Compound & Space group & Method & Remark & Result \\
\hline
Ag$_2$Ga$_2$S$_3$Te & C2 & DFT-HSE06 & - & hole mass (harmonic mean over directions) 0.392 m_e \\
Mg4S3Te & R3m & DFT-PBEsol & - & hole mass (harmonic mean over directions) 0.441 m_e; shear modulus (Hill average) 15.73 GPa; Young's modulus (Hill average) 42.72 GPa; elastic constant C11 77.78 GPa; elastic constant C12 38.63 GPa \\
CsRb$_2$TlCl$_4$ & I4/mmm & TASK & - & hole mass (harmonic mean over directions) 0.900 m_e \\
LiLaS2 & P-3m1 & WC & doubtful & hole mass (harmonic mean over directions) 0.722 m_e \\
Fe$_2$Al$_3$Ga & C2 & r²SCAN+rVV10 & - & hole mass (harmonic mean over directions) 0.278 m_e; energy of mixing from FeAl2 and FeGa2 in the Fddd structure -7.332 meV/atom \\
MgGa$_2$Se$_2$Te$_2$ & C2 & DFT-r2SCAN & - & hole mass (harmonic mean over directions) 0.360 m_e \\
Sr4O2I3Br & Cm & DFT-PBEsol & doubtful & hole mass (harmonic mean over directions) 1.091 m_e \\
In$_3$Ga$_3$SeS$_2$Te$_3$ & P1 & rVV10 & doubtful: the gap is so narrow that the bands may be inverted & hole mass (harmonic mean over directions) 0.181 m_e \\
GaAl$_3$P$_3$N & Pmm2 & DFT-PBEsol & - & hole mass (harmonic mean over directions) 0.317 m_e; shear modulus (Hill average) 54.13 GPa; Young's modulus (Hill average) 138.0 GPa; Poisson's ratio (Hill average) 0.275; Vickers hardness (empirical estimate) 8.174 GPa \\
RbNaMg$_2$P$_2$ & P4mm & PBEsol+D3(BJ) & - & hole mass (harmonic mean over directions) 0.681 m_e \\
K$_4$TeSe & P4/mmm & HISS+SOC & doubtful & hole mass (harmonic mean over directions) 2.090 m_e \\
Li$_2$SrSnTe$_4$ & I$\bar{4}$2m & DFT-PBEsol & - & hole mass (harmonic mean over directions) 0.422 m_e; shear modulus (Hill average) 12.32 GPa; Young's modulus (Hill average) 32.14 GPa; elastic constant C11 50.61 GPa; elastic constant C12 21.63 GPa; elastic constant C13 18.81 GPa \\
Al$_2$SeSCl$_2$ & P$\bar{1}$ & revTPSS & - & hole mass (harmonic mean over directions) 1.841 m_e \\
GeBiF$_5$ & C2/c & TASK & - & hole mass (harmonic mean over directions) 0.814 m_e \\
KTaP$_2$ & I$\bar{4}$2d & DFT-r2SCAN & - & hole mass (harmonic mean over directions) 0.613 m_e \\
MgLa$_2$HfO$_6$ & R$\bar{3}$ & r²SCAN+D3(BJ) & - & hole mass (harmonic mean over directions) 1.095 m_e \\
Be$_4$CdS$_5$ & I$\bar{4}$m2 & DFT-r2SCAN & doubtful & hole mass (harmonic mean over directions) 0.657 m_e \\
PtSBr$_2$ & P2$_1$/m & TPSS & - & hole mass (harmonic mean over directions) 1.318 m_e \\
GaAl$_6$Sb$_7$ & R3m & DFT (LDA) & - & hole mass (harmonic mean over directions) 0.158 m_e \\
GaB2N2P & I-4m2 & DFT-r2SCAN & - & hole mass (harmonic mean over directions) 0.344 m_e \\
LiTaPtHg & F$\bar{4}$3m & rSCAN & doubtful & hole mass (harmonic mean over directions) 0.451 m_e \\
Ga$_3$AlP$_3$N & R3m & N12 & doubtful: the gap is so narrow that the bands may be inverted & hole mass (harmonic mean over directions) 0.261 m_e \\
Cd$_2$Sc$_3$InO$_8$ & R$\bar{3}$m & DFT-r2SCAN & doubtful & hole mass (harmonic mean over directions) 1.669 m_e \\
MgZnGe$_2$P$_4$ & I$\bar{4}$ & r²SCAN+SOC & - & hole mass (harmonic mean over directions) 0.264 m_e \\
FrAuS & Cmcm & r²SCAN+rVV10 & - & hole mass (harmonic mean over directions) 0.308 m_e \\
LiSr$_2$AgP$_2$ & P$\bar{6}$m2 & DFT-PBEsol & - & hole mass (harmonic mean over directions) 0.139 m_e; shear modulus (Hill average) 39.83 GPa; Young's modulus (Hill average) 96.66 GPa; elastic constant C11 130.1 GPa; elastic constant C12 36.88 GPa \\
CsYLuF$_7$ & Amm2 & TPSS & doubtful & hole mass (harmonic mean over directions) 5.861 m_e \\
Zn$_2$GeSiN$_4$ & I$\bar{4}$2m & DFT-PBEsol & - & hole mass (harmonic mean over directions) 1.227 m_e; shear modulus (Hill average) 107.2 GPa; Young's modulus (Hill average) 273.1 GPa; elastic constant C11 285.3 GPa; elastic constant C12 170.5 GPa \\
CuGa$_3$P$_2$Se$_2$ & P$\bar{4}$m2 & LAK & - & hole mass (harmonic mean over directions) 0.426 m_e \\
Al2S2Se & Imm2 & PBEsol+D3 & - & hole mass (harmonic mean over directions) 0.796 m_e \\
MgCu$_2$SiSTe$_3$ & Cm & DFT-PBEsol & - & hole mass (harmonic mean over directions) 0.292 m_e \\
SiGe$_5$ & P6$_3$mc & TASK & - & hole mass (harmonic mean over directions) 0.111 m_e \\